crystal & space group & case & theory & remark & result \\
\hline
tantalum on the Ni sublattice at the Σ3 (112)[1$\bar{1}$0] symmetric tilt grain boundary in NiAl with the CsCl structure & - & areal solute density 4.98 atoms/nm² & r2SCAN & - & min. Ta-Al interatomic distance, d$_{min}$ 2.46 Å; min. Ta-Ni interatomic distance, d$_{min}$ 2.73 Å; net Bader charge of the Ta solute atom -1.32 e; solute-induced expansion normal to the boundary (relative to the clean boundary) 0.36 Å \\
3C-SiC & F-43m & K on Si's site, charge +1, 2 unpaired electrons & r²SCAN + T-matrix & not checked against measurements; the defect's scattering is probably a little low; a weak resonance can come from the cell's size; leaves out scattering by the defect's spin or reorientation & ν$_{res}$ for phonon scattering 4.6 THz \\
the gas-phase ion-pair formation e⁻ + FeF(CO)2 → Fe(CO)2⁺ + F⁻ + e⁻ & - & - & CCSD(T)//ωB97X-D3(BJ) & not checked against measurements; a ground state's spin is unsure; spin-contaminated & reaction threshold energy from thermochemistry at 0 K 8.20 eV \\
Al & Fm$\bar{3}$m & one boron atom captured by a single vacancy & PBEsol on rescaled r²SCAN geometries & not checked against measurements & log₁₀ c$_{v}$ for 50% B trapping at 100 °C (c$_{v}$ in vacancies per host atom) -2.3; log₁₀ c$_{v}$ for 50% B trapping at 400 °C (c$_{v}$ in vacancies per host atom) -1.7; log₁₀ c$_{v}$ for 50% B trapping at 800 °C (c$_{v}$ in vacancies per host atom) -1.4 \\